First-principles data

[HSE] Sr₂Ba₂SeSTe₂ (Pmm2, no. 25), m/n superlattice, m = 1, n = 1: mass density = 4.665 g/cc, mean NN distance = 3.220 Å, unit-cell parameter a = 4.637 Å, b = 6.678 Å, cell length c = 9.380 Å, mean interatomic distance between barium and its 6 nearest neighbouring atoms = 3.315 Å
[r²SCAN] Co2HfGe2 (I4/mmm): mass density = 10.38 g/cc, mean NN distance = 2.408 Å, unit-cell parameter a = 3.772 Å, cell length c = 9.927 Å, mean interatomic distance between germanium and its 5 nearest neighbouring atoms = 2.304 Å
[HSE] Cu₂C₂N₂SeS (P3m1, no. 156), m/n superlattice, m = 1, n = 1: mass density = 3.135 g/cc, mean NN distance = 1.496 Å, unit-cell parameter a = 4.001 Å, cell length c = 11.08 Å, mean nearest-neighbour (NN) separation for sulfur = 1.657 Å, mean nearest-neighbour (NN) separation for selenium = 1.818 Å
[GGA-PBEsol] SnMgSe₂ (P4/mmm, no. 123), m/n superlattice, m = 3, n = 3: mass density = 5.278 g/cc, mean NN distance = 2.746 Å, unit-cell parameter a = 4.084 Å, cell length c = 17.03 Å, mean interatomic distance between tin and its 6 nearest neighbouring atoms = 2.924 Å, mean interatomic distance between magnesium and its 6 nearest neighbouring atoms = 2.820 Å